| Formula | Space group | Functional | Bulk modulus B0 [GPa] |
|---|---|---|---|
| Ba₂Ag₂Al | C2/c | DFT-r2SCAN | 29 |
| Y₁₀FeCd₃ | P6₃/mmc | DFT-r2SCAN | 50 |
| Mg2Rh6C | Fm-3m | DFT-r2SCAN | 210 |
| CdSO₄ | Cmcm | DFT-r2SCAN | 63 |
| SrC₁₈ | P6̄2m | r2SCAN+rVV10 | 149 |
| Y2AgAu3Al4 | P-4m2 | DFT-r2SCAN | 109 |
| ZrTaFe | Imma | DFT-r2SCAN | 148 |
| MnCo₃ | I4/mmm | DFT-r2SCAN | 185 |
| ZnScGaO4 | Imma | DFT-r2SCAN | 176 |
| Sc₅Mg₄Hf | P4/mmm | DFT-r2SCAN | 55 |
| Sc5Si4 | Pnma | DFT-r2SCAN | 94 |
| MgPdPtAl | F4̄3m | DFT-r2SCAN | 153 |
| Rb₇SmFe₆O₂(PO₄)₈ | P1̄ | r2SCAN+U | 52 |
| Na2LiAlF6 | P21/c | DFT-r2SCAN | 66 |
| MgNiSiO₄ olivine | - | r2SCAN+U | 143 |
| FeSbO₄ | Cmmm | r2SCAN+U | 203 |